Computed values

[HSE06] Pt2Cu (001) (Cmcm), 3.9 Å thick film: work function = 5.4 eV
[GGA-PBEsol] NaHCN2 (Pbcm), Ga_C center, 1 of 8 replaced: energy of substitution = 3.7 eV
[LDA] IrRh (100) (Pmmn), 12.1 Å thick film: surface energy = 3.6 J/m²
[N12] MgAgCl3 (10-10) (P-31m), 17.0 Å thick film: IP = 7.3 eV